When the reaction Ta((CH3)3CN)(N(CH3)2)2N* + H* → Ta((CH3)3CN)(N(CH3)2)N* + HN(CH3)2* on N-terminated ε-TaN(10-11) is calculated with rev-vdW-DF2, the stretched Ta-N bond length in the TS geometry (bond breaking) is 3.36 Å, the TS N···H distance (bond formation) is 1.37 Å, the modulus of the imaginary harmonic frequency of the transition structure on a rigid slab is 1068 cm-1, the net QTAIM charge on the adsorbate in the transition state is -1.22 e and the zero-point vibrational energy correction to the forward reaction barrier is 0.00 eV.